Calculated properties

formula  case  functional  remark  Co 2p3/2 BE (vs. E$_{F}$, one-point calibration to experiment) [eV]
bare Co(0001)  surface Co atom (bonded to 2 H and 9 Co; 0.1 Å above the adsorbate-free surface's top heavy atom; one of 2 alike) beside reacted H2 (split into 2 × H (on Co)), coverage 1.19 per nm²  PBEsol ΔSCF on r2SCAN+rVV10 geometries  its calibration, in a metal, may not carry over; other products may be lower; about the mean of a spin-split line  778.17